First-principles data

HSE06 (partly with r²SCAN force constants) + T-matrix and Boltzmann transport gives a substitutional Y impurity at the C site in 4H-SiC (Y_C(k) center in the 4H lattice, off-site geometry, q = +2, 1 unpaired electron, ignoring phonon scattering by electrons and holes, average over x, y and z) (remark: the same calculation in r2SCAN missed its lab check on dopants that give free carriers; the defect's scattering is probably a little low; leaves out scattering by the defect's spin or reorientation; from a small supercell, whose images affect the defect strongly) a lattice thermal conductivity at room temperature for a defect concentration of 1 × 10¹⁷ cm⁻³ of 466 W m⁻¹ K⁻¹, a 300 K lattice thermal conductivity at a defect density of 1E18 cm-3 of 429 W m⁻¹ K⁻¹, a lattice heat conductivity for 1 × 10¹⁹ defects per cubic centimeter at room temperature of 283 W m⁻¹ K⁻¹ and a phononic thermal conductivity at room temperature with 1 × 10²⁰ defects per cubic centimeter of 114 W m⁻¹ K⁻¹.